Simulation summary

* amorphous 3:2:1 indium-gallium-zinc oxide, 36 In atoms, quenched sample no. 2, free of defects: r²SCAN (remark: not checked against measurements; a learned potential made the glass) standard deviation over atoms of the initial-state In 1s shift 0.32 eV, lowest initial-state In 1s binding-energy shift (relative to their mean) -0.80 eV, highest initial-state In 1s binding-energy shift (relative to their mean) 0.52 eV
* gas-phase reaction Mo((CH3)3CN)2(N(CH3)2)2 → Mo((CH3)3CN)2(N(CH3)2) + N(CH3)2: a collision-limit estimate on ωB97M(2)//PBE0-D3(BJ) with Lindemann falloff (remark: not checked against measurements) log10 of an upper bound on the rate constant in s⁻¹ (300 °C, in 100 Pa of N2) -8.6